Simulation summary

* calcium zirconium oxide (Ca2ZrO4) in I4/mmm: HSE a-axis length 4.082 angstrom, cell parameter along the c axis 12.07 angstrom, ρ_calc 3.886 g/cm³, mean distance to the closest neighbouring atom 2.089 angstrom